Calculated properties

HfZr2S4Se2 (P3m1), lutetium atom occupying a hafnium lattice site (Lu_Hf), substituted fraction x = 1/4; r2SCAN+D3(BJ); lattice constant a: 3.714 Å; lattice constant c: 17.71 Å; mean distance from the doped site to its 6 nearest neighbours: 2.684 Å; change in volume per atom: -0.237 %